Simulation summary

[r²SCAN with a full core hole] amorphous InGaZnO₄ generated with a cooling rate of 270 K/ps, O atom (of those within 4 Å) whose 1s level changes most at an O vacancy (charge 0) (remark: such values missed their lab check; a learned potential made the glass; some sites may ionize in a larger cell; some sites aren't minima in HSE06; some sites include a lasting rearrangement of the glass): dispersion (1 s.d.) of oxygen K-edge X-ray absorption centroids across 32 sites = 0.24 eV, E_centroid (O K-edge XAS, 528–548 eV, 1 eV broadening, calibrated to expt. ZnO peak, avg. of the 3 sites bonded to 2 Ga + 1 Zn) = 538.78 eV, normalized first moment of the O K-edge absorption spectrum over 528–548 eV (1 eV broadening, calibrated to the measured ZnO peak, 3-site average for O bound to 2 In, 1 Ga and 1 Zn) = 538.64 eV, E_centroid (O K-edge XAS, 528–548 eV, 1 eV broadening, calibrated to expt. ZnO peak, avg. of the 3 sites bonded to 2 In + 2 Zn) = 538.34 eV, site-averaged O K-edge XANES centroid for O coordinated by 3 In (4 sites, range 528–548 eV, broadening 1 eV, aligned to the experimental ZnO peak) = 538.35 eV, normalized first moment of the O K-edge absorption spectrum over 528–548 eV (1 eV broadening, calibrated to the measured ZnO peak, 3-site average for O bound to 1 In, 1 Ga and 1 Zn) = 538.60 eV
[LAK with a full core hole on r²SCAN geometries] amorphous oxide with a metal composition of In:Ga:Zn = 3:1:1, O atom (of those within 4 Å) whose 1s level changes most at an O vacancy (charge +2) (remark: such values missed their lab check; a learned potential made the glass; some sites aren't minima in HSE06; some sites include a lasting rearrangement of the glass): dispersion (1 s.d.) of oxygen K-edge X-ray absorption centroids across 34 sites = 0.26 eV, normalized first moment of the O K-edge absorption spectrum over 528–548 eV (1 eV broadening, calibrated to the measured ZnO peak, 5-site average for O bound to 2 In, 1 Ga and 1 Zn) = 538.26 eV, site-averaged O K-edge XANES centroid for O coordinated by 3 In (4 sites, range 528–548 eV, broadening 1 eV, aligned to the experimental ZnO peak) = 538.09 eV, site-averaged O K-edge XANES centroid for O coordinated by 4 In (4 sites, range 528–548 eV, broadening 1 eV, aligned to the experimental ZnO peak) = 538.03 eV, normalized first moment of the O K-edge absorption spectrum over 528–548 eV (1 eV broadening, calibrated to the measured ZnO peak, 5-site average for O bound to 1 In, 1 Ga and 1 Zn) = 538.60 eV